## gas-phase reaction Cu(C5Me5)2 → Cu(C5Me5) + C5Me5
a collision-limit estimate on r2SCAN-D4//PBE0-D3(BJ) results
remark: not checked against measurements; the functionals disagree widely
log10 of an upper bound on the high-pressure rate constant in s⁻¹ (200 °C): -8.8
log10 of an upper bound on the high-pressure rate constant in s⁻¹ (300 °C): -3.8
log10 of an upper bound on the high-pressure rate constant in s⁻¹ (400 °C): -0.3

## a regular Si-Si bond with added F near the interface of SiO2 on Si(001) (model 3), 1.6 Å into the Si from interface 1
HISS results
remark: one site in one model; shallow levels aren't counted; the passivant doesn't stay bonded at the defect; the defect moves or rebonds away from this site
stable charge with the Fermi level at the VBM of Si: 1 e
stable charge with the Fermi level at the CBM of Si: -1 e

## ligand dissociation RuO(acac)* → acac* + RuO* on the (10-15) facet of Ru, acac: acetylacetonate
rev-vdW-DF2 results
remark: this method puts whole depositions too far uphill
reaction energy (each species adsorbed separately): -0.41 eV

## otherwise hydrogen-saturated 2×1 silicon (001) surface, band of the rock of GeH3 bonded to Ge (4 modes per cell) at the reacting site after the step Ge2H6(g) → GeH3* + GeH3* (at neighbouring atoms of two dimers in one row (bare Ge and bare Ge)), simulation cell of 2.4 nm²
r2SCAN+rVV10 results
remark: the product may have lower forms
harmonic wavenumber (intensity-weighted mean): 458 cm-1
harmonic wavenumber with D in place of H: 336 cm-1

## gas-phase reaction AsH2(tBu) + H2O → AsH2(OH) + isobutane
r2SCAN-D4//PBE0-D3(BJ) results
remark: not checked against measurements; the barrier from the reactants' complex may be much higher
activation enthalpy at 298 K (one step, from separated reactants): 238.9 kJ/mol

## an O vacancy holding one H in amorphous In-Ga-Zn oxide (In:Ga:Zn = 1:2:1), charge +1, with H bonded to Ga at 1.54 Å, and 2.57 Å from the nearest O
DFT-r2SCAN results
remark: a learned potential made the glass; this method's wavenumbers just missed their lab check
highest harmonic wavenumber of H: 1957 cm-1
Bader charge of H: -0.39 e

## the transition state in the aqueous cleavage of the W-O bond of WO2(OH)-OWO2OH (a cluster model of WO3) by OH⁻, 3 further explicit waters, etchant at 1 mol/L, hydrolysis; at this point: W-O breaks
ωB97M-V/SMD//B3LYP-D4 results
W-O Wiberg bond order (bond to the leaving group): 0.07
intrinsic atomic orbital charge on the central W: 2.08 e
intrinsic atomic orbital charge on the leaving O: -0.84 e

## gaseous RuO3F, name: fluorotrioxoruthenium
ωB97X-D3(BJ) results
shortest Ru-O distance (center to ligand): 1.650 Å
longest Ru-O distance (center to ligand): 1.691 Å
Ru-F distance: 1.839 Å
smallest F-Ru-O angle: 99 degrees
largest F-Ru-O angle: 109 degrees
smallest O-Ru-O angle: 108 degrees

## Ti(01-19) surface (P6_3/mmc, hexagonal), non-reconstructed, misoriented from the (0001) plane
RPBE on rescaled PBEsol geometries results
remark: not checked against measurements
surface energy: 1.90 J/m2
experiment: Ti (Im-3m): mean surface energy = 1.69 J/m² (solid at melting point)

## 4H-SiC (P6_3mc, hexagonal), carbon-site ruthenium, substitutional site 2a, coordination number 4 with Si ligands, mean bond length at the site 1.89 Å
DD-RSH-CAM results
distance from the Ru atom to its nearest neighbour, Si (charge +2): 2.21 Å
displacement of the Ru atom from the lattice site (charge +2): 0.88 Å
distance from the Ru atom to its nearest neighbour, Si (charge +1): 2.21 Å
displacement of the Ru atom from the lattice site (charge +1): 0.61 Å
distance from the Ru atom to its nearest neighbour, Si (charge 0): 2.15 Å
displacement of the Ru atom from the lattice site (charge 0): 0.10 Å

## β-Si3N4, nitrogen-site antimony, on N bonded to 3 Si at 1.74 Å on average, magnetization 0 μB per cell at charge +2 and 1 μB per cell at charge +1, not the lowest-energy form at charge +2
DFT-HSE06 results
remark: it has rearranged away from the named sites; one charge is never the lowest (negative U)
transition level above valence band (+2/+1): 1.97 eV
transition level below conduction band (+2/+1): 3.80 eV

## Ge(111), with one H on each top Ge atom, etch step (*Ge)3GeH + HF(g) + H2O(g) → (*Ge)2GeHF + *GeH + H2O(g) (HF breaking the Ge-Ge back bond, with H2O as the proton's relay), 1.25 nm² cell
HSE06-D3(BJ)//r2SCAN+rVV10 results
remark: its k-points omit Γ, so the gap may be too wide
lowest unoccupied level of the slab (after the step, with any gaseous product gone, relative to vacuum): -3.24 eV

## CHCCCH adsorbed on Si-terminated IrSi(011) (axes b < a < c)
rev-vdW-DF2 results
zero-point energy change on adsorption: 0.1 eV
net Bader charge on the adsorbate: -1.54 e
work function change on adsorption (one adsorbate per 1.57 nm²): -0.23 eV
highest harmonic wavenumber of the adsorbate: 3077 cm-1

## amorphous indium gallium zinc oxide with an atomic ratio of In:Ga:Zn = 3:1:1, In atom (bonded to 5 O at 2.06 to 2.24 Å), defect-free, melt-quenched sample 1
HSE06 on r2SCAN geometries results
remark: such values missed their lab check, which had only other elements; a learned potential made the glass
quadrupole coupling C_Q of ¹¹⁵In: 120 MHz

## clean C54-TiSi2(001), Mg atom (bonded to 7 C, and to 2 Si and Ti of the surface) of intact adsorbed MgCp2, adsorbate coverage of 0.64 per nm²
RPBE ΔSCF on r2SCAN+rVV10 geometries results
remark: its lab check passed, but had no case like this; the thin slab distorts; the surface is metastable, as it has a lower form; partly dissociated, with a bond stretched by over 18%; its calibration, in a metal, may not carry over
core-level Mg 2p3/2 binding energy (from the Fermi level, calibrated to one measured line): 50.75 eV

## Nb (Im-3m, cubic), interstitial chlorine atom
DFT-PBEsol results
remark: not checked against measurements
formation energy relative to that of Cl's most stable site: 0.00 eV

## β-Ga2O3 (C2/m, monoclinic), gallium-site molybdenum, 4i Wyckoff site, 4 O neighbours, mean distance 1.85 Å
r2SCAN with HSE06 band edges results
remark: less sure for a partly filled d or f shell; an unsure finite-size correction; the host's gap may be too narrow
transition level above valence band (+3/+2): 1.77 eV
transition level below conduction band (+3/+2): 2.43 eV

## OH⁻-induced Ge–Ge cleavage of Ge(OH)3-GeH3 in water (cluster model for Ge), 3 additional explicit H₂O, etchant at 1 mol L⁻¹, associative reaction path
LC-ωPBE-D3(BJ)/SMD//B3LYP-D4 results
remark: this method missed its lab check; the change with temperature is unreliable; ωB97M-V's barriers for Ge and SiGe are far above those from measured etch rates
log10 of the Eyring rate per bond in s⁻¹ (80 °C, 1 mol/L of etchant): -1.9

## ferroelectric orthorhombic ZrO2, zirconium-site platinum
G₀W₀@r2SCAN + r2SCAN relaxation energies results
remark: spin-orbit coupling matters here, and is left out; less sure for a partly filled d or f shell; the host's gap may be too narrow; not converged with the cell's size; not checked against measurements
transition level above valence band (+1/0): 1.00 eV
transition level above valence band (-2/-4): 3.99 eV

## normal-density SiO2 continuous random network generated by bond switching, reaction Si-O + HF → Si-F + H-O of one molecule with one Si-O bond, at one Si–O–Si linkage of 143°, 1.64 Å breaking bond selected for a low-energy final state, target Si bonded to 4 O, leaving O to 2 Si
r2SCAN on r2SCAN+rVV10 geometries results
remark: barely checked against measurements; the glass is a bond-switching model; probably about 0.2 eV too low, to judge by coupled cluster on molecules
transition-state energy (relative to the free gas and the empty glass): 0.70 eV
activation barrier (from the molecule's lowest state beside the bond): 0.96 eV

## F* on Mo(110) with 10.7 pre-adsorbed O* per nm², A = 1.12 nm²
optB88-vdW//rev-vdW-DF2 results
remark: the same calculation in rev-vdW-DF2 missed its lab check on clean surfaces; the layer has a lower arrangement that the search missed
adsorption energy (negative if bound): -4.98 eV
change in adsorption energy from the clean surface (positive if weaker): 0.20 eV

## dissociative attachment of a free electron to GeBr2I2 (gas phase, products GeBrI2⁻ and Br)
B2GP-PLYP-D3(BJ)//ωB97X-D3(BJ) results
remark: not checked against measurements
thermochemical threshold energy at 0 K: -0.75 eV

## AlN, interstitial carbon atom, net magnetization 2 μB (q = 0), 1 μB (q = -1), metastable geometry for q = 0
DFT-HSE06 results
remark: the spin is unsure; such values missed their lab check
emission width at 0 K (electron capture at charge 0): 0.59 eV
emission width at 0 K (hole capture at charge -1): 0.57 eV

## vanadium on W's site in free-standing monolayer WSe2 (2H) under 2% biaxial compression
DFT-HSE06 results
remark: depends on the cell's size; such values missed their lab check
transition level above valence band (+1/0): -0.24 eV
transition level below conduction band (+1/0): 2.39 eV
transition level relative to the vacuum level (+1/0): -5.65 eV

## reaction HfCl4(g) → HfCl3(g) + Cl(g)
PBE0-D3(BJ)//ωB97X-D3(BJ) results
remark: not checked against measurements
bond dissociation energy at 0 K: 5.18 eV

## CdTe (F-43m), F on Te's site at the coherent twin boundary on (111), a rotation twin, charge +1
HSE06 on r2SCAN geometries results
remark: not checked against measurements
segregation energy (on the site nearest the fault plane, negative if bound, from the side of the polar fault on which the guest's energy is lower): -0.013 eV

## SiH3OH adsorbate on the silicon-terminated (112) face of tetragonal-phase WSi2
r2SCAN+rVV10//rev-vdW-DF2 results
remark: the same calculation in rev-vdW-DF2 missed its lab check on binding energies
harmonic free energy of adsorption at 10 Pa (200 °C): 0.50 eV
harmonic free energy of adsorption at 10 Pa (300 °C): 0.74 eV
harmonic free energy of adsorption at 10 Pa (400 °C): 0.97 eV

## GaN, nitrogen-site germanium, net spin moment: 1 μB for charge 0, 0 μB for charge -1
HISS results
remark: such values missed their lab check
emission width at 0 K (electron capture at charge 0): 0.43 eV
emission width at 0 K (hole capture at charge -1): 0.40 eV

## non-crystalline Al2O3 with 7.2 surface OH groups per square nanometer, inhibitor layer of butylphosphonic acid (bound by BuPO3H2 + OH* → PC4H10O3* + H2O), supercell area of 1.11 nm²
ωB97M-V//r2SCAN+rVV10 results
remark: r2SCAN+rVV10 missed its lab check on layers' densities and losses; one patch of a glass that a learned potential made; the slab has a lower form
saturation coverage (until sites run out or further molecules gain over 1.2 eV less than the first): 5.4 molecules per nm²

## φ-AgIn2 (I4/mcm), (101) top surface, current along [11-1], single crystal with fully diffuse surfaces
r2SCAN + a Boltzmann size-effect model results
remark: not checked against measurements; its bulk resistivity comes from a calculation that missed its lab check
square-wire resistivity at 295 K (5 nm wide): 27.4 μΩ cm
square-wire resistivity at 295 K (10 nm wide): 20.3 μΩ cm
square-wire resistivity at 295 K (20 nm wide): 16.6 μΩ cm

## wurtzite Al0.75Sc0.25N with 25% Ga on the cation sublattice, zero external stress, random alloy modelled by one Al24Sc12Ga12N48 SQS, no domain walls
DFT-PBEsol results
remark: not checked against measurements
piezoelectric constant e33: 1.96 C/m²
piezoelectric constant e31: -0.66 C/m²
piezoelectric constant e15: -0.29 C/m²
piezoelectric constant e31,f of a clamped film: -1.65 C/m²

## InGaZnO4 (amorphous), O atom (neighbours Zn at 1.95 Å (which has 6 O), Ga at 1.95 Å (6 O), Zn at 2.00 Å (5 O), In at 2.17 Å (7 O)), quenched sample no. 7, free of defects, convolved with a 1 eV broadening function, energies calibrated on the observed peak of ZnO
LAK with a full core hole on r2SCAN geometries results
remark: not checked against measurements; a learned potential made the glass
peak cross-section of the O K-edge absorption (1st of 3 peaks): 0.92 Mb
peak cross-section of the O K-edge absorption (2nd of 3 peaks): 1.00 Mb
peak cross-section of the O K-edge absorption (3rd of 3 peaks): 0.34 Mb